{"compound": "FeCo3Ni3", "space_group": "No. 176", "system": "neutral cobalt-site vacancy (V(Co)), 28-atom cell, from the pure elements", "method": "MACE-MPA-0 (machine-learned potential)", "formation energy [eV]": 1.6}
{"compound": "TiV5W6", "space_group": "No. 71", "method": "optB88-vdW", "density of states within about 0.4 eV of the Fermi energy [states/eV per atom]": 0.983}
{"compound": "WTi2VC4", "space_group": "R3m", "method": "HSE12s", "density of states within about 0.2 eV of the Fermi energy [states/eV per atom]": 0.335}
{"compound": "tetragonal SrMoO4", "system": "rhodium-on-molybdenum substitution (Rh(Mo)), 25% Rh", "method": "HSE06", "computed largest gap near EF [eV]": 1.692, "computed E_gap (HOMO-LUMO) [eV]": 1.692, "total spin magnetic moment of the cell [Bohr magnetons]": 1, "largest local spin magnetic moment μ_spin [Bohr magnetons]": 0.400}
{"compound": "MoPt3", "space_group": "No. 194", "method": "r²SCAN", "average volume per atom [Å3/atom]": 15}
{"compound": "Sr2LaRh4Sb3", "space_group": "No. 21", "system": "nickel-on-rhodium substitution (Ni(Rh)) (site 1 of 3), 1 in 12", "method": "r²SCAN", "remark": "doubtful: it includes the strain energy of another functional's geometry", "substitution energy [eV]": 0.6}
{"compound": "LaZrPd6", "space_group": "No. 123", "system": "neutral palladium-site vacancy (V(Pd)) (next to 4 La and 8 Pd), 32-atom cell", "method": "PBEsol", "density of states within about 0.4 eV of the Fermi energy [states/eV per atom]": 0.202}
{"compound": "SrScCuTe3", "space_group": "No. 63", "system": "neutral antisite copper on the tellurium sublattice (Cu(Te)) (3-fold site), 36-atom cell, from the pure elements", "method": "PBEsol", "formation energy [eV]": 3.2}
{"compound": "BaIr4Ge6", "space_group": "No. 121", "method": "r²SCAN", "enthalpy of formation [eV/atom]": -0.4}
{"compound": "Sc2TiSnN", "space_group": "No. 123", "system": "iron-on-tin substitution (Fe(Sn)), 25% Fe", "method": "HSE06", "density of states within about 0.4 eV of the Fermi energy [states/eV per atom]": 0.421}
{"compound": "CsK4H5 (010) surface", "space_group": "No. 12", "system": "8.1 Å film", "method": "HSEsol", "computed Eg^dir [eV]": 3.334}
{"compound": "In2GaP2As (100) surface", "space_group": "No. 119", "system": "6.1 Å film", "method": "HSEsol", "computed Eg^dir [eV]": 1.350}
{"compound": "HfSe2", "system": "chlorine-on-selenium substitution (Cl(Se)) in a sheet, 1 in 32", "method": "r²SCAN", "workfunction [eV]": 4.9}
{"compound": "La2YLuO6", "space_group": "No. 14", "system": "hafnium-on-lutetium substitution (Hf(Lu)), 1 in 4", "method": "HSE06", "substitution energy [eV]": 2.2}
{"compound": "TeP2O6F2", "space_group": "P-3", "system": "sheet, 1 layer", "method": "r²SCAN+D3(BJ)", "cleavage energy [J/m2]": 0.2}
{"compound": "Au5Sb3", "space_group": "No. 25", "method": "PBEsol", "lattice parameter along the a axis [Å]": 7.594, "unit-cell parameter b [Å]": 7.597, "lattice constant c [Å]": 2.950}